Relaxed structures from a DFT study of interstitial C near the interface of nitrided SiO2 on the polar faces of 4H-SiC

They can include metastable forms and reference structures, such as a clean host or a free molecule. Learned potentials proposed many of the starting structures, and made any amorphous part.

A periodic cell (C84H3N13O62Si122), relaxed in r2SCAN:
284
Lattice="11.0972 0 0 -0.4268 11.089 0 -0.4669 -0.38 26.8402" pbc="T T T"
C 6.246 6.505 0.531
C 8.011 0.659 0.551
C 2.033 2.056 0.725
C 3.258 7.289 0.721
C 0.217 7.942 0.709
C 10.14 2.942 0.792
N 5.006 1.361 0.926
C 1.198 5.051 0.856
N 8.357 8.773 0.851
N 5.402 9.552 0.877
N 2.446 10.239 0.95
N 10.544 10.962 0.891
N 7.107 3.603 0.957
N 4.171 4.27 0.977
N 9.233 5.81 0.97
Si 9.741 1.127 1.312
Si 6.686 1.885 1.329
Si 7.985 7.047 1.268
Si 5.011 7.832 1.265
Si 10.035 9.276 1.282
Si 7.099 9.989 1.26
Si 1.576 0.318 1.357
Si 3.758 2.576 1.37
Si 0.765 3.326 1.432
Si 8.785 4.124 1.424
Si 5.829 4.788 1.358
Si 2.926 5.505 1.427
Si 1.983 8.549 1.367
Si 4.137 10.744 1.367
Si -0.175 6.243 1.462
C 1.571 0.371 3.25
C 9.684 1.128 3.212
C 6.712 1.849 3.225
C 5.849 4.835 3.246
C 7.942 7.04 3.193
C 4.977 7.767 3.184
C 1.982 8.494 3.249
C 10.112 9.23 3.196
C 7.124 10.018 3.182
C 3.71 2.582 3.261
C 0.742 3.327 3.296
C 8.828 4.081 3.289
C 2.867 5.556 3.292
C -0.136 6.276 3.309
C 4.136 10.725 3.252
Si 6.686 8.283 3.836
Si 8.83 10.479 3.84
Si 6.272 0.134 3.871
Si 3.282 0.861 3.893
Si 0.298 1.598 3.887
Si 8.404 2.346 3.881
Si 5.426 3.09 3.872
Si 2.449 3.821 3.914
Si 10.54 4.552 3.92
Si 7.543 5.326 3.887
Si 4.575 6.057 3.887
Si 1.576 6.779 3.908
Si 9.658 7.525 3.865
Si 3.703 8.999 3.866
Si 0.708 9.732 3.875
C 8.83 10.474 5.747
C 6.271 0.132 5.774
C 3.285 0.865 5.787
C 0.296 1.6 5.778
C 8.407 2.344 5.775
C 5.43 3.092 5.769
C 2.442 3.827 5.796
C 10.542 4.561 5.798
C 7.549 5.32 5.778
C 4.574 6.055 5.779
C 1.577 6.783 5.796
C 9.67 7.527 5.766
C 6.689 8.273 5.753
C 3.706 8.996 5.773
C 0.717 9.729 5.772
Si 1.575 0.363 6.398
Si 9.684 1.103 6.389
Si 6.702 1.855 6.406
Si 3.726 2.594 6.404
Si 0.731 3.328 6.407
Si 8.825 4.079 6.396
Si 5.847 4.819 6.408
Si 2.87 5.556 6.41
Si -0.14 6.298 6.4
Si 7.969 7.042 6.404
Si 4.99 7.775 6.408
Si 2 8.506 6.418
Si 10.106 9.248 6.4
Si 7.122 9.99 6.395
Si 4.137 10.722 6.41
C 1.581 0.359 8.28
C 9.685 1.098 8.27
C 6.701 1.857 8.3
C 3.731 2.598 8.286
C 0.733 3.332 8.288
C 8.821 4.084 8.272
C 5.844 4.816 8.302
C 2.874 5.557 8.292
C -0.14 6.305 8.281
C 7.975 7.038 8.302
C 4.989 7.771 8.305
C 2.001 8.506 8.319
C 10.113 9.252 8.299
C 7.122 9.987 8.294
C 4.136 10.721 8.309
Si -0.121 -0.113 8.931
Si 7.981 0.623 8.929
Si 4.994 1.361 8.938
Si 2.032 2.074 8.887
Si 10.089 2.833 8.864
Si 7.126 3.587 8.931
Si 4.141 4.322 8.946
Si 1.159 5.092 8.889
Si 9.262 5.8 8.928
Si 6.268 6.541 8.94
Si 0.287 8.016 8.949
Si 8.407 8.766 8.935
Si 5.416 9.489 8.944
Si 3.284 7.274 8.956
Si 2.427 10.229 8.956
C 10.084 2.832 10.715
C -0.111 -0.102 10.841
C 7.985 0.629 10.83
C 4.99 1.361 10.837
C 2.043 2.064 10.751
C 7.135 3.593 10.829
C 1.164 5.103 10.754
C 9.269 5.797 10.833
C 6.272 6.54 10.84
C 8.411 8.775 10.834
C 5.411 9.48 10.849
C 4.144 4.324 10.86
C 3.277 7.266 10.867
C 0.277 8.013 10.862
C 2.422 10.223 10.872
Si 0.731 3.33 11.156
Si 9.707 1.139 11.437
Si 6.697 1.868 11.446
Si 8.863 4.06 11.438
Si 7.987 7.044 11.44
Si 1.589 0.39 11.508
Si 3.703 2.595 11.47
Si 5.863 4.818 11.483
Si 2.844 5.537 11.499
Si -0.123 6.272 11.493
Si 4.984 7.747 11.499
Si 1.982 8.489 11.497
Si 10.116 9.276 11.48
Si 7.117 9.996 11.459
Si 4.138 10.722 11.472
C 0.736 3.324 12.882
C 9.725 1.167 13.336
C 6.683 1.881 13.319
C 7.998 7.055 13.307
C 7.109 10.008 13.35
C 3.689 2.606 13.384
C 8.901 4.047 13.359
C 5.905 4.829 13.401
C 2.827 5.499 13.448
C 4.968 7.721 13.424
C 1.966 8.479 13.387
C 10.112 9.308 13.394
C 4.137 10.709 13.369
C 1.594 0.412 13.507
C -0.129 6.248 13.453
Si 0.358 1.834 13.907
Si 8.407 2.356 13.929
Si 2.212 3.73 13.903
Si -0.375 4.377 13.908
Si 7.665 5.328 13.933
Si 3.683 8.979 13.945
Si 6.255 0.159 13.964
Si 3.337 0.886 14.03
Si 5.423 3.127 14.002
Si 9.676 7.579 13.967
Si 6.699 8.261 13.98
Si 8.805 10.552 13.951
Si 4.558 5.962 14.073
Si 1.564 6.724 14.108
Si 0.717 9.739 14.085
C 0.731 3.293 15.204
O 7.963 5.448 15.549
H 6.714 8.254 15.461
O 8.397 2.195 15.57
O 3.485 8.938 15.57
O 8.559 10.74 15.588
N 6.308 0.416 15.713
O 3.651 0.974 15.659
O 4.585 5.693 15.72
N 9.507 7.769 15.682
N 5.381 3.111 15.766
N 0.734 9.424 15.836
N 1.629 6.788 15.896
Si 7.934 0.76 16.204
Si 5.069 1.477 16.324
H 0.713 3.267 16.293
Si 2.132 8.432 16.312
Si 9.005 6.306 16.443
O 10.377 5.436 16.716
Si -0.629 8.776 16.714
Si 5.043 4.505 16.755
Si 0.607 6.262 17.229
O 6.18 5.14 17.739
O 7.948 0.882 17.784
O 8.279 6.737 17.791
O 0.016 7.694 17.754
O 2.587 8.403 17.841
O 9.738 9.692 17.835
O 4.942 1.56 17.948
O 3.943 3.965 17.865
Si 6.922 6.327 18.549
O 5.985 7.653 18.631
O 1.098 5.67 18.687
O 0.318 0.634 18.793
Si 4.008 2.622 18.788
O 2.528 1.995 18.919
Si 10.028 10.478 19.214
Si 7.644 0.394 19.284
O 6.064 10.331 19.305
Si 2.497 8.851 19.375
O 2.129 10.426 19.374
Si 1.757 0.74 19.536
Si 5.578 8.813 19.688
O 9.035 -0.207 19.814
O 7.467 5.831 19.984
O 3.993 8.754 19.976
Si 0.687 6.398 20.123
O 1.449 7.858 20.131
O 7.406 1.736 20.15
O 4.538 2.845 20.297
O 10.147 6.253 20.359
O -0.339 9.818 20.543
O 8.952 3.886 20.932
Si 8.773 5.517 20.895
O 6.33 8.387 21.048
O 1.459 0.885 21.135
Si 7.91 2.707 21.361
O 1.307 5.69 21.454
Si 5.113 2.742 21.808
O 6.557 3.477 21.837
Si 0.248 10.702 21.799
O 5.44 1.212 22.247
O 7.597 10.373 22.176
O 8.36 6.006 22.389
Si 6.568 9.163 22.425
O 8.57 1.792 22.536
O 10.543 0.1 22.695
O 1.29 9.953 22.793
O 4.089 3.369 22.887
Si 8.988 0.284 22.991
O 5.176 9.78 22.965
Si 1.411 5.86 23.055
Si 5.3 0.185 23.484
O 2.501 6.985 23.487
O 7.155 8.136 23.478
O 1.911 4.481 23.697
O -0.01 6.196 23.745
Si 7.695 6.65 23.704
O 3.761 0.255 23.904
Si 3.281 3.827 24.216
Si 2.053 10.41 24.159
O 6.518 5.792 24.401
O 6.397 3.272 24.532
O 8.781 -0.135 24.565
O 6.295 0.512 24.74
O 8.8 6.819 24.843
Si 3.038 7.599 24.88
O 2.561 9.119 24.959
O 1.523 0.211 25.097
O 2.725 2.609 25.137
O 4.18 4.898 25.072
Si 10.195 6.096 25.094
O 4.647 7.469 25.055
O 0.037 2.284 25.205
O 8.404 2.173 25.349
C 5.64 2.87 25.263
O 9.876 4.504 25.387
Si 7.731 0.673 25.512
Si 5.318 6.03 25.453
Si 1.482 1.718 25.691
Si 9.769 2.923 25.805
O 2.456 6.76 26.15
O -0.189 7.119 26.159
H 0.78 4.671 26.605

A periodic cell (C84H3N13O62Si122), relaxed in r2SCAN:
284
Lattice="11.0972 0 0 -0.4268 11.089 0 -0.4669 -0.38 26.8402" pbc="T T T"
C 6.245 6.506 0.539
C 8.013 0.669 0.554
C 2.036 2.063 0.723
C 3.261 7.297 0.723
C 0.217 7.949 0.71
C 10.141 2.947 0.79
N 5.013 1.371 0.924
C 1.201 5.057 0.855
N 8.36 8.777 0.853
N 5.406 9.557 0.878
N 2.449 10.246 0.948
N 10.547 10.967 0.893
N 7.116 3.609 0.991
N 4.178 4.274 0.979
N 9.235 5.814 0.974
Si 9.744 1.133 1.313
Si 6.694 1.895 1.341
Si 7.987 7.051 1.271
Si 5.013 7.837 1.269
Si 10.037 9.282 1.286
Si 7.102 9.995 1.261
Si 1.58 0.324 1.357
Si 3.761 2.582 1.372
Si 0.768 3.332 1.43
Si 8.787 4.128 1.435
Si 5.836 4.791 1.37
Si 2.93 5.511 1.427
Si 1.986 8.555 1.368
Si 4.142 10.751 1.366
Si -0.173 6.249 1.463
C 1.575 0.376 3.25
C 9.687 1.133 3.214
C 6.715 1.852 3.234
C 7.944 7.045 3.196
C 4.98 7.772 3.187
C 10.114 9.235 3.199
C 7.127 10.023 3.184
C 3.713 2.586 3.263
C 0.745 3.332 3.295
C 8.835 4.086 3.297
C 5.851 4.84 3.256
C 2.87 5.561 3.293
C -0.133 6.281 3.311
C 1.984 8.5 3.25
C 4.139 10.731 3.252
Si 6.689 8.287 3.838
Si 8.833 10.484 3.842
Si 6.275 0.137 3.875
Si 3.285 0.865 3.894
Si 0.301 1.603 3.887
Si 8.408 2.351 3.886
Si 5.429 3.095 3.877
Si 2.452 3.825 3.914
Si 10.545 4.557 3.924
Si 7.547 5.33 3.892
Si 4.577 6.062 3.891
Si 1.579 6.785 3.908
Si 9.661 7.529 3.867
Si 3.705 9.005 3.867
Si 0.71 9.738 3.876
C 8.832 10.478 5.749
C 6.273 0.135 5.777
C 3.287 0.869 5.788
C 0.299 1.604 5.779
C 8.411 2.348 5.779
C 5.433 3.095 5.773
C 2.446 3.83 5.797
C 10.547 4.564 5.801
C 7.552 5.323 5.782
C 4.576 6.059 5.783
C 1.58 6.787 5.797
C 9.673 7.531 5.767
C 6.692 8.276 5.755
C 3.708 9 5.774
C 0.719 9.733 5.773
Si 1.578 0.366 6.399
Si 9.687 1.106 6.391
Si 6.705 1.858 6.408
Si 3.728 2.598 6.406
Si 0.734 3.332 6.408
Si 8.828 4.083 6.398
Si 5.85 4.822 6.411
Si 2.872 5.56 6.412
Si -0.137 6.302 6.402
Si 7.971 7.045 6.406
Si 4.992 7.779 6.41
Si 2.003 8.51 6.419
Si 10.109 9.251 6.401
Si 7.125 9.993 6.397
Si 4.139 10.725 6.412
C 1.583 0.361 8.281
C 9.688 1.101 8.272
C 6.704 1.859 8.302
C 3.733 2.6 8.288
C 0.735 3.334 8.29
C 8.824 4.087 8.274
C 5.846 4.819 8.304
C 2.877 5.56 8.293
C -0.137 6.307 8.282
C 7.978 7.041 8.304
C 4.991 7.774 8.306
C 2.004 8.508 8.32
C 10.116 9.254 8.3
C 7.125 9.989 8.296
C 4.138 10.723 8.311
Si -0.118 -0.11 8.932
Si 7.984 0.625 8.93
Si 4.996 1.363 8.94
Si 2.034 2.076 8.889
Si 10.092 2.836 8.865
Si 7.129 3.59 8.933
Si 4.143 4.324 8.947
Si 1.162 5.094 8.89
Si 9.265 5.803 8.929
Si 6.271 6.543 8.941
Si 8.41 8.768 8.937
Si 5.419 9.491 8.945
Si 3.287 7.276 8.957
Si 0.29 8.018 8.95
Si 2.429 10.231 8.957
C 10.087 2.834 10.716
C -0.108 -0.102 10.841
C 7.987 0.63 10.83
C 4.992 1.362 10.838
C 2.046 2.064 10.753
C 7.137 3.594 10.83
C 1.166 5.104 10.755
C 9.271 5.799 10.834
C 6.275 6.542 10.841
C 8.414 8.776 10.834
C 5.414 9.481 10.85
C 4.147 4.325 10.861
C 3.28 7.267 10.868
C 0.28 8.014 10.862
C 2.425 10.224 10.873
Si 0.733 3.331 11.157
Si 9.71 1.141 11.437
Si 6.7 1.869 11.446
Si 8.866 4.062 11.439
Si 7.99 7.045 11.441
Si 1.591 0.39 11.509
Si 3.705 2.596 11.47
Si 5.866 4.819 11.483
Si 2.846 5.538 11.5
Si -0.12 6.273 11.493
Si 4.987 7.748 11.499
Si 1.985 8.49 11.498
Si 10.119 9.276 11.48
Si 7.119 9.997 11.459
Si 4.141 10.723 11.473
C 0.738 3.324 12.883
C 9.728 1.168 13.335
C 6.685 1.881 13.318
C 8 7.055 13.308
C 7.112 10.007 13.349
C 3.691 2.606 13.384
C 8.903 4.048 13.36
C 5.907 4.829 13.4
C 2.83 5.499 13.447
C 4.971 7.72 13.425
C 1.968 8.478 13.388
C 10.116 9.307 13.393
C 4.139 10.708 13.369
C 1.596 0.412 13.509
C -0.127 6.248 13.453
Si 0.36 1.834 13.907
Si 8.41 2.356 13.928
Si 2.215 3.731 13.903
Si -0.373 4.378 13.909
Si 7.666 5.328 13.933
Si 3.685 8.978 13.945
Si 8.809 10.55 13.947
Si 6.259 0.159 13.963
Si 3.34 0.885 14.03
Si 5.426 3.126 14.001
Si 9.678 7.579 13.968
Si 6.702 8.262 13.98
Si 4.561 5.962 14.073
Si 1.565 6.722 14.106
Si 0.72 9.738 14.086
C 0.733 3.294 15.205
O 7.96 5.449 15.549
H 6.716 8.255 15.461
O 8.401 2.193 15.568
O 3.487 8.934 15.571
O 8.567 10.736 15.584
N 6.313 0.414 15.712
O 3.655 0.972 15.658
O 4.587 5.692 15.72
N 9.507 7.769 15.682
N 5.384 3.109 15.765
N 0.738 9.42 15.838
N 1.626 6.782 15.894
Si 7.942 0.755 16.198
Si 5.073 1.475 16.322
H 0.715 3.268 16.294
Si 2.134 8.423 16.312
Si 9.001 6.309 16.444
O 10.371 5.435 16.718
Si -0.627 8.774 16.715
Si 5.042 4.501 16.754
Si 0.604 6.258 17.228
O 6.179 5.13 17.741
O 7.969 0.867 17.777
O 8.268 6.743 17.788
O 0.017 7.69 17.753
O 2.596 8.376 17.839
O 9.744 9.689 17.838
O 4.941 1.559 17.946
O 3.936 3.962 17.858
Si 6.914 6.324 18.549
O 5.962 7.64 18.628
O 1.091 5.665 18.688
O 0.281 0.644 18.813
Si 3.988 2.614 18.774
O 2.507 1.982 18.874
Si 10.012 10.469 19.226
Si 7.635 0.372 19.267
O 6.04 10.326 19.271
O 2.099 10.416 19.331
Si 2.487 8.845 19.366
Si 1.742 0.736 19.516
Si 5.564 8.811 19.676
O 9.005 -0.257 19.82
O 7.465 5.834 19.983
O 3.979 8.762 19.98
O 7.401 1.714 20.129
Si 0.68 6.396 20.122
O 1.437 7.859 20.127
O 4.484 2.824 20.296
O 10.141 6.246 20.365
O -0.345 9.823 20.556
O 8.954 3.869 20.907
Si 8.768 5.5 20.891
O 6.34 8.401 21.025
O 1.485 0.88 21.123
Si 7.897 2.698 21.33
O 1.306 5.695 21.453
O 6.541 3.496 21.742
Si 5.105 2.75 21.79
Si 0.254 10.716 21.799
O 5.452 1.226 22.243
O 7.64 10.319 22.231
O 8.348 5.957 22.396
Si 6.564 9.14 22.424
O 8.534 1.781 22.519
O 10.556 0.149 22.686
O 1.288 9.962 22.798
O 4.105 3.389 22.888
O 5.175 9.785 22.935
Si 8.998 0.294 23
Si 1.409 5.864 23.053
Si 5.309 0.187 23.47
O 2.505 6.982 23.489
O 7.073 8.059 23.466
O 1.898 4.474 23.683
O -0.01 6.208 23.745
Si 7.675 6.601 23.707
O 3.77 0.267 23.892
Si 3.275 3.839 24.209
Si 2.065 10.418 24.156
O 6.531 5.713 24.444
C 6.282 3.121 24.502
O 8.821 -0.079 24.589
O 6.312 0.485 24.724
O 8.793 6.827 24.826
Si 3.054 7.601 24.877
O 2.588 9.128 24.946
O 1.535 0.22 25.096
O 2.736 2.614 25.134
O 4.146 4.921 25.067
Si 10.191 6.11 25.09
O 4.663 7.46 25.051
O 0.028 2.287 25.208
O 8.358 2.225 25.356
O 5.629 2.908 25.401
O 9.875 4.517 25.385
Si 7.728 0.692 25.517
Si 5.31 6.013 25.466
Si 1.484 1.728 25.688
Si 9.76 2.937 25.806
O 2.455 6.783 26.152
O -0.2 7.131 26.158
H 0.781 4.679 26.604

A periodic cell (C84H3N13O62Si122), relaxed in r2SCAN:
284
Lattice="11.0972 0 0 -0.4268 11.089 0 -0.4669 -0.38 26.8402" pbc="T T T"
C 6.255 6.497 0.52
C 8.009 0.651 0.563
C 2.037 2.043 0.727
C 3.248 7.272 0.723
C 0.202 7.928 0.711
C 10.144 2.92 0.801
N 5.007 1.352 0.926
C 1.197 5.036 0.86
N 8.356 8.76 0.854
N 5.401 9.544 0.877
N 10.543 10.947 0.897
N 7.101 3.568 0.97
N 4.177 4.255 0.972
N 9.23 5.788 0.973
N 2.443 10.224 0.951
Si 5.011 7.819 1.243
Si 9.739 1.11 1.319
Si 6.685 1.863 1.349
Si 7.983 7.032 1.266
Si 10.03 9.263 1.293
Si 7.097 9.977 1.262
Si 1.576 0.303 1.36
Si 3.759 2.564 1.377
Si 0.768 3.311 1.437
Si 8.785 4.103 1.43
Si 5.833 4.777 1.357
Si 2.926 5.491 1.429
Si 1.977 8.533 1.367
Si 4.135 10.73 1.366
Si -0.178 6.227 1.464
C 9.682 1.114 3.219
C 6.708 1.832 3.238
C 5.849 4.822 3.246
C 7.941 7.027 3.193
C 4.974 7.754 3.175
C 10.108 9.219 3.204
C 7.121 10.005 3.185
C 1.569 0.359 3.252
C 3.709 2.57 3.265
C 0.742 3.314 3.3
C 8.825 4.065 3.293
C 2.866 5.541 3.294
C -0.139 6.263 3.311
C 1.975 8.482 3.25
C 4.133 10.714 3.253
Si 6.682 8.269 3.834
Si 8.826 10.466 3.846
Si 6.268 0.118 3.878
Si 3.28 0.848 3.896
Si 0.296 1.585 3.891
Si 8.402 2.332 3.888
Si 5.424 3.079 3.877
Si 2.448 3.809 3.918
Si 10.538 4.539 3.923
Si 7.542 5.314 3.889
Si 4.574 6.046 3.885
Si 1.574 6.767 3.908
Si 9.655 7.512 3.868
Si 3.7 8.985 3.862
Si 0.705 9.72 3.879
C 6.267 0.12 5.779
C 3.282 0.854 5.79
C 0.293 1.589 5.782
C 8.405 2.333 5.781
C 5.428 3.081 5.773
C 2.44 3.816 5.799
C 10.54 4.549 5.8
C 7.547 5.308 5.78
C 4.571 6.044 5.779
C 1.575 6.771 5.797
C 9.668 7.516 5.768
C 6.686 8.261 5.753
C 3.703 8.985 5.772
C 0.714 9.719 5.776
C 8.826 10.463 5.752
Si 1.573 0.352 6.402
Si 9.682 1.092 6.393
Si 6.699 1.844 6.409
Si 3.723 2.584 6.407
Si 0.728 3.317 6.41
Si 8.822 4.068 6.399
Si 5.844 4.809 6.41
Si 2.868 5.546 6.411
Si -0.143 6.287 6.402
Si 7.966 7.031 6.405
Si 4.987 7.764 6.409
Si 1.998 8.495 6.419
Si 10.103 9.237 6.403
Si 7.119 9.978 6.398
Si 4.133 10.71 6.412
C 1.578 0.349 8.283
C 9.682 1.089 8.274
C 6.698 1.848 8.303
C 3.728 2.588 8.289
C 0.729 3.322 8.291
C 8.818 4.075 8.275
C 5.841 4.807 8.304
C 2.872 5.548 8.293
C -0.142 6.295 8.283
C 7.972 7.029 8.304
C 4.986 7.762 8.306
C 1.998 8.496 8.321
C 10.11 9.242 8.302
C 7.118 9.977 8.297
C 4.132 10.711 8.312
Si -0.124 -0.122 8.934
Si 7.978 0.614 8.932
Si 4.99 1.351 8.941
Si 2.029 2.065 8.89
Si 10.086 2.824 8.867
Si 7.123 3.579 8.934
Si 4.138 4.313 8.948
Si 1.156 5.082 8.89
Si 9.259 5.791 8.93
Si 6.265 6.532 8.942
Si 8.404 8.757 8.938
Si 5.413 9.48 8.947
Si 3.281 7.265 8.957
Si 0.284 8.007 8.951
Si 2.423 10.22 8.958
C 10.081 2.825 10.718
C -0.114 -0.11 10.843
C 7.981 0.621 10.833
C 4.987 1.353 10.839
C 2.04 2.056 10.754
C 7.131 3.585 10.832
C 1.16 5.095 10.755
C 9.266 5.79 10.835
C 6.269 6.533 10.842
C 8.408 8.767 10.836
C 4.141 4.316 10.862
C 3.274 7.258 10.868
C 0.274 8.006 10.864
C 5.408 9.472 10.851
C 2.419 10.216 10.874
Si 0.727 3.323 11.159
Si 9.703 1.132 11.44
Si 6.693 1.861 11.448
Si 8.86 4.053 11.44
Si 7.984 7.036 11.443
Si 1.585 0.383 11.51
Si 3.7 2.588 11.472
Si 5.86 4.811 11.486
Si 2.84 5.53 11.501
Si -0.125 6.265 11.495
Si 4.981 7.74 11.5
Si 1.979 8.482 11.499
Si 10.113 9.269 11.483
Si 7.113 9.988 11.462
Si 4.135 10.715 11.474
C 0.732 3.318 12.884
C 9.721 1.161 13.339
C 6.679 1.876 13.321
C 7.995 7.049 13.31
C 3.686 2.601 13.386
C 8.898 4.042 13.36
C 5.902 4.824 13.404
C 2.823 5.494 13.448
C 4.965 7.714 13.425
C 1.963 8.473 13.388
C 10.109 9.304 13.396
C 7.105 10.001 13.353
C 4.133 10.703 13.37
C 1.59 0.407 13.508
C -0.131 6.242 13.456
Si 0.354 1.828 13.909
Si 8.403 2.351 13.93
Si 2.209 3.725 13.905
Si -0.378 4.372 13.91
Si 7.662 5.322 13.936
Si 3.68 8.973 13.945
Si 6.251 0.153 13.966
Si 3.333 0.88 14.031
Si 5.419 3.122 14.006
Si 9.674 7.574 13.968
Si 6.696 8.255 13.982
Si 8.8 10.546 13.955
Si 4.553 5.956 14.073
Si 1.562 6.72 14.11
Si 0.715 9.735 14.085
C 0.727 3.288 15.207
H 6.71 8.246 15.463
O 8.391 2.193 15.571
O 7.965 5.442 15.551
O 3.484 8.933 15.571
O 8.551 10.738 15.592
N 6.3 0.413 15.714
O 3.644 0.97 15.66
O 4.572 5.687 15.72
N 9.509 7.766 15.681
N 5.375 3.108 15.772
N 0.734 9.423 15.836
N 1.628 6.788 15.899
Si 7.926 0.759 16.207
Si 5.061 1.473 16.327
H 0.709 3.263 16.296
Si 2.131 8.432 16.316
Si 9.002 6.307 16.445
O 10.373 5.437 16.729
Si -0.628 8.774 16.712
Si 5.035 4.504 16.759
Si 0.607 6.263 17.232
O 6.163 5.165 17.736
O 7.928 0.893 17.785
O 8.264 6.755 17.781
O 0.019 7.696 17.755
O 2.589 8.416 17.845
O 9.739 9.694 17.83
O 3.946 3.959 17.876
O 4.93 1.549 17.951
Si 6.907 6.351 18.543
O 1.111 5.676 18.686
O 5.983 7.682 18.652
O 0.319 0.637 18.792
Si 4.009 2.615 18.798
O 2.524 2.003 18.944
Si 10.025 10.482 19.208
Si 7.64 0.411 19.292
O 6.056 10.352 19.328
Si 2.496 8.861 19.38
O 2.125 10.435 19.386
Si 1.75 0.745 19.551
Si 5.573 8.836 19.714
O 9.035 -0.194 19.799
O 7.454 5.854 19.975
O 3.987 8.769 19.992
Si 0.687 6.409 20.116
O 1.452 7.865 20.134
O 7.415 1.759 20.155
O 4.557 2.824 20.302
O 10.144 6.28 20.312
O -0.357 9.819 20.543
O 8.949 3.922 20.904
Si 8.777 5.551 20.861
O 1.435 0.883 21.148
O 6.311 8.422 21.088
Si 7.915 2.746 21.353
O 1.27 5.697 21.46
Si 5.121 2.737 21.819
O 6.556 3.496 21.845
Si 0.219 10.698 21.806
O 7.549 10.492 22.121
O 5.457 1.214 22.277
O 8.394 6.06 22.351
Si 6.602 9.232 22.438
O 8.602 1.868 22.541
O 10.515 0.099 22.705
O 1.252 9.936 22.798
O 4.072 3.364 22.874
Si 8.964 0.343 22.98
Si 1.368 5.848 23.064
O 5.227 9.795 23.068
O 7.357 8.265 23.447
Si 5.289 0.209 23.532
O 2.473 6.952 23.508
Si 7.691 6.713 23.638
O 1.858 4.447 23.682
O -0.054 6.193 23.755
O 3.729 0.241 23.869
O 6.36 5.955 24.143
Si 3.245 3.815 24.19
Si 2.035 10.386 24.153
O 8.698 -0.093 24.539
O 6.212 3.088 24.486
O 6.205 0.587 24.834
O 8.698 6.68 24.878
Si 3.013 7.571 24.901
O 4.128 4.891 25.046
O 2.551 9.1 24.95
O 1.522 0.188 25.109
O 2.742 2.586 25.13
Si 10.153 6.067 25.105
O 4.606 7.442 25.136
O 0.035 2.248 25.21
C 6.316 3.874 25.285
O 8.378 2.2 25.368
O 9.902 4.471 25.405
Si 5.329 5.983 25.418
Si 7.678 0.705 25.529
Si 1.49 1.698 25.693
Si 9.776 2.897 25.82
O 2.389 6.75 26.165
O -0.257 7.124 26.153
H 0.779 4.659 26.609
